First-principles data

Formula & Space group & Method & Result & expt. \\
\hline
As2 Ca1 F2 Fe2 Sr1 & #99 & r²SCAN & net magnetic moment μ 0.0 μB/atom & - \\
olivine-type LiScSiO4 & - & r²SCAN & elastic shear modulus 69.7 GPa; Young's modulus E 174 GPa; Poisson ratio 0.24; density 3.20 g/cm³; bulk modulus 113 GPa; AU 0.08 & bulk modulus = 118 GPa (olivine, single crystal, 300 K, isothermal, K' fixed at 4, high-pressure X-ray diffraction) \\
Ge1 Se2 Sn1 & #11 & r²SCAN & r²SCAN bandgap excluding SOC 0.83 eV & - \\
Ga3 Nb1 Zn3 & #166 & r²SCAN & DOS at the Fermi level 0.20 per eV per atom & - \\
Er1 La1 S3 & #11 & r2SCAN shifted to the HSE06 gap & n(0) 2.56; high-frequency dielectric constant 6.55; optical constant n at 589 nm 2.75; long-wavelength Δn 0.016; Δn(589 nm) 0.026; photon energy at which the direct absorption coefficient reaches 1 μm⁻¹ 2.41 eV & - \\
silicon(IV) oxide & #20 & r2SCAN+SOC & spin splitting ΔEVB 0.00 meV; CB spin splitting 0.00 meV & - \\
Ga1 Ir1 Pt1 Ti1 & #119 & r²SCAN & bare plasma frequency ωpl 2.26 eV; root-mean-square Fermi velocity 5.25 ×10⁵ m/s; ρ0 × λ 52.6 ×10⁻¹⁶ Ω m²; smallest principal plasma frequency 1.58 eV; maximum plasma frequency 3.23 eV; resistivity–mean free path product along the best axis 27.3 ×10⁻¹⁶ Ω m² & - \\
La3 Ni1 Sr1 & #221 & r²SCAN & net magnetic moment μ 0.1 μB/atom & - \\
Fe4 Ge6 Sc1 & #42 & r²SCAN & Sc-site Vzz 4.45 ×10²¹ V/m²; EFG asymmetry parameter η at the Sc site 0.55; size of the Sc NMR quadrupolar coupling CQ 23.7 MHz; highest Sc NQR frequency 4.92 MHz & - \\
Br8 Cs3 Mg1 Na3 & #166 & r2SCAN+rVV10 & E above hull 73 meV/atom; cohesion energy 3.13 eV per atom; density 3.56 g/cm³ & - \\
Mg2MnTi3S8 & R-3m & r²SCAN & formation enthalpy -1.5 eV per atom & - \\
Cd1 Fr1 Li1 Po2 & #119 & r2SCAN+rVV10 & shortest Cd–Po bond length 2.94 Å; shortest Li–Po bond length 2.94 Å; shortest Fr–Po bond length 4.06 Å & - \\
Ca1 Mn1 O6 Sb1 & #163 & r2SCAN+U & net magnetic moment μ 0.2 μB/atom & - \\
Cr2 O8 Sn1 Te1 & #65 & r2SCAN+U shifted to the HSE06 gap & n(0) 2.06; high-frequency dielectric constant 4.23; optical constant n at 589 nm 2.10; long-wavelength Δn 0.150; Δn(589 nm) 0.157; V-number 30 & - \\
Hf1 In1 Ru2 & #225 & r²SCAN & average Bader volume per Ru atom 19.1 Å3; average Bader volume per Hf atom 12.7 Å3; average Bader volume per In atom 15.3 Å3 & - \\
O6 S1 Sb2 & #18 & r2SCAN+rVV10 & elastic constant C44 9.4 GPa; elastic constant C55 16.1 GPa; elastic constant C66 31.4 GPa & - \\